Simulation summary

B2 AlSc (Pm-3m) was studied in HSE06, where its mean density of states in a window of roughly ±0.4 eV centred on EF equals 0.334 states/eV per atom.
An atomically thin sheet of I2O2Sr2Zn (I4/mmm) (thickness of 2 layers) was studied in LDA, where its calculated energy band gap equals 1.5 eV.
Within HSE06, the (100) surface plane of LaNiO4Sr (I4mm) (9.5 Å thin film) (remark: doubtful: it includes the strain energy of another functional's geometry) is found to have a surface energy of 1.1 J/m^2.
A neutral Ti vacancy in TiTaGe (P31m) (27-atom cell, from the pure elements) was studied in PET-OMAD-S (machine-learned potential), where its ΔEf equals 2.1 eV.
In2NiPd9 (P4/mmm) was studied in TM, where its mean density of states in a window of roughly ±0.4 eV centred on EF equals 0.969 states/eV per atom.
The (110) surface plane of Al4MnRu5 (P4/mmm) (4.2 Å thin film) was studied in r²SCAN (remark: doubtful), where its net magnetization equals 0.5 μB/atom.
Within HSEsol+SOC, Au3BaSi (I4mm) is found to have a mean density of states in a window of roughly ±0.2 eV centred on EF of 0.336 states/eV per atom.
The (10-10) surface plane of InNi3 (P63/mmc) (9.1 Å thin film) was studied in BEEF-vdW, where its net magnetization equals 0.2 μB/atom.
Within PBEsol, the (001) surface plane of V (Pm-3n) (6.5 Å thin film) is found to have a mean density of states in a window of roughly ±0.2 eV centred on EF of 1.606 states/eV per atom.
Within OFR2, the (100) surface plane of ordered LaP0.8Sb0.2 (C2/m) (18.6 Å thin film) (remark: doubtful: it includes the strain energy of another functional's geometry) is found to have a surface energy of 1.4 J/m^2.
Within optPBE-vdW, the (010) surface plane of Cu5Pd6V (Cmmm) (17.5 Å thin film) is found to have a work function φ of 4.9 eV.
Within optB88-vdW, a neutral indium vacancy (V_In) in AuInNi4 (F-43m) (24-atom host supercell) (remark: not the ground state; doubtful) is found to have a mean density of states in a window of roughly ±0.4 eV centred on EF of 1.209 states/eV per atom.
Within PBEsol, the (11-20) surface plane of BiISr2 (R-3m) (9.7 Å thin film) is found to have a surface energy of 0.5 J/m^2.
Within MACE-MPA-0 (machine-learned potential), K substituting for Sr in SrAu4Sn (F-43m) (1 in 4) is found to have a substitutional energy of 1.6 eV.
Within SCAN+rVV10, FeTaNbO6 (Cm) is found to have a maximum local spin moment of 3.659 μ_B.
Within HSE06, neutral titanium on the gold site (Ti_Au) in AuN2Ti3 (P63/mmc) (48-site supercell, all Δμ = 0 relative to the elemental phases) (remark: doubtful: it includes the strain energy of another functional's geometry) is found to have a ΔEf of 0.1 eV.
Within PBEsol, Rb4RhO4 (C2/m) is found to have a net magnetization of 0.3 μB/atom.
Within HSE06, the (001) surface of ScInZnSe3 (P21/m) (9.7 Å film) is found to have an E_vac − E_VBM of 5.5 eV.
A neutral tin vacancy (V_Sn) (next to 6 Te) in ordered Pb2SnS1.5Te1.5 (P3m1) (48-atom host supercell) was studied in r²SCAN, where its average outward breathing displacement of the defect's nearest neighbours equals -0.059 Å and its largest displacement magnitude among host-lattice atoms equals 0.304 Å.
A neutral copper vacancy (V_Cu) (site 1 of 4) in Cu8In3Sn (Cm) (36-site supercell, all Δμ = 0 relative to the elemental phases) was studied in r²SCAN, where its ΔEf equals 0.8 eV.
Nickel-site zinc (Zn_Ni) (site 2 of 2) in Ni2O6SbSc (R3) (1 out of 8) was studied in r²SCAN, where its net μ_spin per cell equals 2 μ_B and its maximum local spin moment equals 1.629 μ_B.
Within r²SCAN, AlGaPdPtZr2 (Amm2) is found to have a cell length a of 5.848 Å, a lattice parameter b of 4.508 Å, a c of 7.812 Å, a calculated density of 9.363 g/cm³, a mean distance to the closest neighbouring atom of 2.698 Å and a mean separation ⟨d⟩ between gallium and its 11 closest neighbors of 2.866 Å.
The (311) surface plane of alpha-CaF2 (6.5 Å thin film) was studied in PBEsol, where its surface energy equals 0.9 J/m^2. Experiment gives CaF2 (Fm-3m) a surface energy of 0.45 J/m² (experimental).
A neutral H interstitial in Mg15Sc (P-6m2) (48-atom cell) was studied in LDA, where its mean density of states in a window of roughly ±0.4 eV centred on EF equals 0.495 states/eV per atom.
Within HISS, WMoSSe3 (P2/m) is found to have a calculated energy band gap of 1.5 eV.
A film with its surfaces parallel to the (001) planes of Cu3O8V2 (~12 Å thick, outermost O replaced by S) was studied in r²SCAN, where its mean density of states in a window of roughly ±0.2 eV centred on EF equals 0.412 states/eV per atom, its degree of spin polarisation around EF equals -7.05 % and its maximum local spin moment equals 0.609 μ_B.
TiNb5Rh4Cu4Al2 (Fmm2) was studied in r²SCAN, where its mean density of states in a window of roughly ±0.4 eV centred on EF equals 0.701 states/eV per atom and its mixing enthalpy with respect to Pmm2 Ti3Rh2Cu2Al and Pmm2 Nb3Rh2Cu2Al equals -2.699 meV per atom.
A neutral selenium vacancy (V_Se) (next to 1 Cd and 3 Zn) in ordered Cd0.4Zn0.6S0.2Se0.8 (C2) (40-site supercell, all Δμ = 0 relative to the elemental phases) was studied in r²SCAN, where its ΔEf equals 3.5 eV.
The (11-20) surface plane of BaGe2YZn2 (P-3m1) (8.5 Å thin film) was studied in rev-vdW-DF2, where its mean density of states in a window of roughly ±0.2 eV centred on EF equals 0.674 states/eV per atom.
The (001) surface plane of BaRuY3 (Pmma) (13.3 Å thin film) was studied in PET-MAD-S 1.6 (machine-learned potential), where its surface energy equals 0.6 J/m^2.
BNbO4 (F-43m) was studied in PBEsol (remark: doubtful), where its electron effective mass m* equals 2.59 m₀.
Within r²SCAN, Au3O4 (P21/c) is found to have a volume of 14 Å³ per atom.